PBEsol run on Ti2CoPd5 (#63) finished: elastic shear modulus = 93 GPa, Young's modulus = 243 GPa
HSE06 run on CaCu2Co2AuGe2O12 (#48) finished: theoretical minimum direct band gap = 1.54 eV
r²SCAN run on Ba2CuCoN2 (#136) finished: largest atomic magnetic moment = 1.53 Bohr magnetons, net magnetization = 0.00 T, spin polarization ratio at the Fermi energy (absolute value) = 0.00 %, energy by which FM order is favored over the best competing order = -6 meV per magnetic atom
r²SCAN run on Sc3Ge2 (#186) finished: volume per atom = 20.0 Å^3/atom
r²SCAN run on LiNbCrB6 (#194) finished: E_f = -0.49 eV per atom
r²SCAN run on Al2Mo3O12 (aluminium molybdate) (#167), NM calculation finished: theoretical minimum direct band gap = 4.20 eV
r2SCAN+rVV10 run on clinoenstatite (magnesium metasilicate), (110) surface finished: specific surface energy = 1.28 J m-2
HSE06 run on Ba4Zn3Fe2Si3O16 (#1) (remark: the magnetic order is undecided) finished: largest atomic magnetic moment = 3.70 Bohr magnetons, net magnetization = 0.00 T, energy by which FM order is favored over the best competing order = -259 meV per magnetic atom
r²SCAN run on Th2TcCo3 (#12) finished: E_f = -0.05 eV per atom
r²SCAN run on TiNbS (P4/nmm) finished: density ρ = 5.57 g cm⁻³, energy relative to competing phases = 74 meV atom⁻¹, cohesive energy (E_coh) = 5.72 eV per atom, N(E_F) = 0.55 per eV per atom
r²SCAN run on Er2Fe6Co6P7 (#174) finished: E_f = -0.68 eV per atom
r²SCAN run on BeB10C4 (#5), (31-1) surface (remark: may be polar) finished: specific surface energy = 2.33 J m-2